First-principles data

* ZnCu3Au12 [P4/mmm], neutral vacant gold site (site 4 of 5), 32 atoms per supercell: r2SCAN mean outward relaxation of the nearest neighbours around the defect -0.042 Å, greatest distance moved by any host atom 0.126 Å
* TaMoC2 [P-6], neutral Mo vacancy (3-fold site), 36-atom cell: r2SCAN mean outward relaxation of the nearest neighbours around the defect 0.315 Å, greatest distance moved by any host atom 0.315 Å
* ZrMg14Ca [P4/mmm], neutral vacant magnesium site (site 2 of 5), 32 atoms per supercell: r2SCAN mean outward relaxation of the nearest neighbours around the defect -0.031 Å, greatest distance moved by any host atom 0.077 Å
* K2BaCuN6O12 [Fmmm], neutral Ba-on-K antisite, 44-atom cell: r2SCAN mean outward relaxation of the nearest neighbours around the defect -0.141 Å, greatest distance moved by any host atom 0.235 Å